Computed values

compound  symmetry  theory  result
MnTi3O6  R-3, No. 148  r²SCAN  largest atom-resolved magnetic moment 4.03 μB; J_s 0.00 T; abs((N_↑ − N_↓)/(N_↑ + N_↓)) at E_F 0.00 %; min(E_non-FM) − E_FM -36 meV per magnetic atom
In2Si2O7  P21/c, No. 14  r²SCAN  B_0 157 GPa